Computed values

Calculations on the reaction GeH2* → Ge* + H2(g) (elimination from an adsorbed fragment; the group's H leaves with one of its own H atoms) bridging neighbouring atoms of two dimers in one row (Ge and Ge) on otherwise H-terminated Si(001)-(2×1) with a top layer of Ge (cell cross-section 2.36 nm² parallel to the surface) with r2SCAN+rVV10 (remark: not checked against measurements) yield a reaction energy including product desorption of 0.56 eV, a reaction energy ΔE before by-product desorption, products adsorbed of 0.54 eV and an energy of desorption of the gaseous product of 0.02 eV.

With RPBE//rev-vdW-DF2, we obtain for the step Al(N(CH<sub>3</sub>)<sub>2</sub>)(CH<sub>3</sub>)* → Al(CH<sub>3</sub>)* + N(CH<sub>3</sub>)<sub>2</sub>* on the Al/Sc-terminated Al<sub>3</sub>Sc(111) surface (remark: this method puts whole depositions too far uphill) a Δ<sub>r</sub>E for separately adsorbed species of 0.34 eV.

Calculations on the etch step *AlF2 + HCl(g) → *AlF2-Cl + H (on 1 N) (HCl splitting its H-Cl bond) on AlN(0001), with three F for every four top Al atoms (simulation cell with a 1.00 nm² cross-section parallel to the surface) with RPBE//r2SCAN+rVV10 (remark: not checked against measurements; other bonds change too; the polar slab has an unscreened field; the product isn't quite the equation's) yield a reaction energy ΔE<sub>r</sub> from the isolated reactants to the product of 0.13 eV.

Calculations on the reaction O-H* + HfCl4 → O-HfCl3* + HCl on amorphous InGaZnO4 with 6.9 OH per nm² (1.16 nm² cell) with ωB97M-V//r2SCAN+rVV10 (remark: not checked against measurements; one patch of a glass that a learned potential made; the slab has a lower form) yield a ΔE<sub>rxn</sub> (separated reactants → adsorbed products) of -1.94 eV, a reaction energy including product desorption, relative to the separated reactants of -1.53 eV and an energy required to desorb the gaseous product of 0.41 eV.

Calculations on the reaction Si(nPr)Cl3 → Si(nPr)Cl2* + Cl* (Si(nPr)Cl3 = trichloro(propyl)silane) on amorphous Al<sub>2</sub>O<sub>3</sub> with 7.2×10¹⁴ OH/cm² (cell footprint 1.11 nm²) with r2SCAN+rVV10 (remark: not checked against measurements; one patch of a glass that a learned potential made; the slab has a lower form) yield a ΔE<sub>rxn</sub> (separated reactants → adsorbed products) of -0.48 eV.

Calculations on the reaction HfCp2Cl2 → Hf(C5H5)2Cl* + Cl* (HfCp2Cl2 = dichlorobis(cyclopentadienyl)hafnium) at a full inhibitor layer of (dimethylamino)trimethylsilane (bound by SiMe3(NMe2) → SiC5H14N* + ½ H2; 2.0 per nm²) on bare W(110) (1.48 nm² cell) with optB88-vdW//r2SCAN+rVV10 (remark: not checked against measurements; a product has no bond to the surface, and might desorb; the inhibitors move aside, over an unknown barrier) yield a ΔE<sub>rxn</sub> (separated reactants → adsorbed products) of -0.23 eV.

With optB88-vdW//rev-vdW-DF2, we obtain for the reaction W(CH<sub>3</sub>)* + H* → W* + CH<sub>4</sub>* on Si-terminated tetragonal WSi<sub>2</sub>(112) (remark: this method puts whole depositions too far uphill) a Δ<sub>r</sub>E for separately adsorbed species of 0.88 eV.

With HSE06-D3(BJ)//r2SCAN+rVV10, we obtain for the reaction RuO4 → RuO4* (with its Ru=O added across a bond of the surface's Si, which opens) on SiO<sub>2</sub> (amorphous, 4.1 surface F per nm²) (cell footprint 1.45 nm²) (remark: not checked against measurements; one patch of a glass that a learned potential made; the product is barely a minimum; the slab has a lower form) a ΔE<sub>rxn</sub> (separated reactants → adsorbed products) of 0.61 eV.

With rev-vdW-DF2, we obtain for the elementary step Rh(CH<sub>2</sub>CHCHCH<sub>2</sub>)* + * → Rh(CH<sub>2</sub>CHCCH<sub>2</sub>)* + H* on Rh(211) (remark: this method puts whole depositions too far uphill) a Δ<sub>r</sub>E for separately adsorbed species of 0.15 eV.

Calculations on the reaction Mo(cht)(CO)3 → C10H7MoO3* + H* (by C-H scission; Mo(cht)(CO)3 = tricarbonyl(cycloheptatriene)molybdenum) on clean C54-TiSi<sub>2</sub>(001) (cell footprint 1.57 nm²) with r2SCAN+rVV10 (remark: not checked against measurements; other bonds change too; the slab has a lower form) yield a ΔE<sub>rxn</sub> (separated reactants → adsorbed products) of -2.47 eV.

With RPBE//rev-vdW-DF2, we obtain for the reaction MoO2Br2* + Si* → MoO2Br* + SiBr* on Mo(321) (remark: this method puts whole depositions too far uphill) a Δ<sub>r</sub>E for separately adsorbed species of 1.25 eV.

With optB88-vdW//rev-vdW-DF2, we obtain for bond cleavage in Mo(NH<sub>2</sub>)F<sub>4</sub>* yielding Mo(NH)F<sub>4</sub>* and H* on the Mo/N-terminated (001) facet of β-phase Mo<sub>2</sub>N (remark: this method puts whole depositions too far uphill) a Δ<sub>r</sub>E for separately adsorbed species of 0.03 eV.

With rev-vdW-DF2, we obtain for cyclo[CH(SiCl)CHCHCHCH](ads) → cyclo[CH(Si)CHCHCHCH](ads) + Cl(ads) over Si-terminated NbSi<sub>2</sub> (10-12) (remark: not checked against measurements) a Δ<sub>r</sub>E for separately adsorbed species of -0.65 eV.

With RPBE//rev-vdW-DF2, we obtain for the surface reaction NH<sub>3</sub>(ads) + I(ads) → NH<sub>2</sub>(ads) + HI(ads) on N-terminated ε-TaN(10-11) (remark: not checked against measurements) a Δ<sub>r</sub>E for separately adsorbed species of 1.41 eV.

With r2SCAN+rVV10, we obtain for the reaction O-H* + RuCp2 → O-Ru(C5H5)* + CpH (RuCp2 = bis(cyclopentadienyl)ruthenium) on amorphous HfO<sub>2</sub> with 6.7×10¹⁴ OH/cm² (cell footprint 1.19 nm²) (remark: not checked against measurements; one patch of a glass that a learned potential made) a ΔE<sub>rxn</sub> (separated reactants → adsorbed products) of 0.28 eV, a reaction energy including product desorption, relative to the separated reactants of 1.52 eV, an overall reaction energy, separated reactants to separated products (annealed surface) of 1.27 eV and an energy required to desorb the gaseous product of 1.24 eV.

With RPBE//rev-vdW-DF2, we obtain for the elementary step CH<sub>2</sub>NH* → CH<sub>2</sub>* + NH* on NiSi(111) with mixed Ni/Si termination (remark: not checked against measurements) a Δ<sub>r</sub>E for separately adsorbed species of -0.25 eV.

With optB88-vdW//r2SCAN+rVV10, we obtain for the reaction HfCp(NMe2)3 → Hf(C5H5)(NMe2)2* + NMe2* (HfCp(NMe2)3 = (cyclopentadienyl)tris(dimethylamido)hafnium) at a full inhibitor layer of methanesulfonic acid (bound by MeSO3H → CH3SO3* + ½ H2; 5.4 per nm²), less one molecule per cell, on clean Cu(111) (cell footprint 1.48 nm²) (remark: not checked against measurements; the inhibitors move aside, over an unknown barrier; the reference layer relaxed to a lower form) a ΔE<sub>rxn</sub> (separated reactants → adsorbed products) of 0.32 eV.

With r2SCAN+rVV10//rev-vdW-DF2, we obtain for the elementary step CH<sub>3</sub>CH<sub>2</sub>C(C)O* + * → CH<sub>3</sub>CHC(C)O* + H* on Ru(10-15) (remark: not checked against measurements) a Δ<sub>r</sub>E for separately adsorbed species of -0.40 eV.

Calculations on the reaction CH3N(C)CH2CNCH* + O* → CH3N(C)CH2CNC* + OH* on Ni(111) with optB88-vdW//rev-vdW-DF2 (remark: not checked against measurements) yield a Δ<sub>r</sub>E for separately adsorbed species of 0.00 eV.

With RPBE//r2SCAN+rVV10, we obtain for the etch step HF(g) → F (on 1 Sn) + H (on 1 O) (HF splitting its H-F bond, starting over Sn and O) on clean rutile SnO<sub>2</sub>(110) surface (simulation cell with a 1.29 nm² cross-section parallel to the surface) (remark: not checked against measurements; sensitive to the slab's thickness) a reaction energy ΔE<sub>r</sub> from the isolated reactants to the product of -1.49 eV.

Calculations on the ligand detachment step on Al<sub>3</sub>Ti(110) with Al termination (Ti(CH<sub>3</sub>CH(CH<sub>2</sub>)CH<sub>3</sub>)(CH<sub>3</sub>)Cl<sub>2</sub>* → Ti(CH<sub>3</sub>)Cl<sub>2</sub>* + CH<sub>3</sub>CH(CH<sub>2</sub>)CH<sub>3</sub>*) with rev-vdW-DF2 (remark: this method puts whole depositions too far uphill) yield a Δ<sub>r</sub>E for separately adsorbed species of 0.23 eV.

With optB88-vdW//rev-vdW-DF2, we obtain for the reaction COOH* → CO2* + H* on Ir(111) (remark: not checked against measurements) a Δ<sub>r</sub>E for separately adsorbed species of 0.20 eV.

Calculations on the reaction Ni(cyclo[CCHCHCHCH])(Cp)* → Ni(Cp)* + cyclo[CCHCHCHCH]* on Al/Ni-terminated NiAl(110) with RPBE//rev-vdW-DF2 (remark: this method puts whole depositions too far uphill) yield a Δ<sub>r</sub>E for separately adsorbed species of -0.23 eV.

With r2SCAN+rVV10//rev-vdW-DF2, we obtain for the reaction MoCl5* → MoCl4* + Cl* on Si-terminated Mo3Si(110) (remark: this method puts whole depositions too far uphill) a Δ<sub>r</sub>E for separately adsorbed species of -0.22 eV.